{"compound": "cubic lithium thallium antimonide Li2TlSb", "space_group": "Fm-3m", "method": "DFT (r2SCAN)", "nearest neighbours (Li–Sb) [Å]": 3.05, "nearest neighbours (Li–Tl) [Å]": 3.05}